Calculated properties

| crystal | functional | remark | result |
|---|---|---|---|
| gas-phase reaction between RhCl3 and SiCl3 yielding RhCl2 and SiCl4 by abstraction | PBE0-D3(BJ)//ωB97X-D3(BJ) | the same calculation in ωB97M-V missed its lab check on activation energies; a ground state's spin is unsure | enthalpic barrier at 298 K from infinitely separated reactants along the doublet reaction path -36.9 kJ/mol |
| the gas-phase protolysis BCl3 + H2O2 → BCl2OOH + HCl | CCSD(T)//ωB97X-D3(BJ) | the same calculation in ωB97M-V missed its lab check on activation energies | H(TS) − H(separated reactants) at 298 K on the singlet (S = 0) surface 53.8 kJ/mol |